Calculated properties

| compound | case | theory | remark | result |
|---|---|---|---|---|
| silicon | Ti in an interstitial position, charge +2, spin 1, about C3v symmetry, nucleus: Si with 4 Si at 2.35 to 2.36 Å, 5.95 Å from the atom with the most spin, mean of 3 alike | DD-PBE0 on HSE06 geometries | - | local spin population from Voronoi analysis 0.003 electrons |
| 0.25 ML O(hcp)/Ru(0001)-(2×2) | Cl atom (in Cl3Ti; bonded to Ti) of reacted TiCl4 (split into Cl3Ti (on O and Ru) and Cl (on Ru)), coverage 0.99 per nm² | RPBE ΔSCF on r2SCAN+rVV10 geometries | not checked against measurements; other products may be lower | Cl 2p3/2 core-level shift (CLS) from Cl bound to Ti in gas-phase TiCl₄ after conversion to the vacuum scale by adding the adsorbate-free surface's work function -2.75 eV |
| cyclo[CH(SiCl)CHCHCHCH] adsorbed on Si-terminated C49-TiSi2(021) (axes a < c < b) | - | rev-vdW-DF2 | - | Bader charge on the adsorbate (net) -1.05 e; ΔWF on adsorption, 1.36 nm² per adsorbate -0.29 eV; highest harmonic vibrational frequency of the adsorbate 3115 cm⁻¹ |
| orthorhombic HfO2(100) on amorphous SiO2 | Si atom (bonded to 4 O at 1.59 to 1.64 Å; bonded to the added O; 0.5 Å into the amorphous SiO2 from the interface) at interstitial O (charge -2; 0.6 Å into the amorphous SiO2 from the interface) in a stack | r2SCAN ΔSCF on HSE06 geometries | atoms' shifts narrowly missed their lab check; one small model of the interface; the frozen core made Si's shifts 12% too large in test molecules | ΔE_B(Si 2p) referenced to the average line position inside the a-SiO₂ layer without the defect -1.79 eV |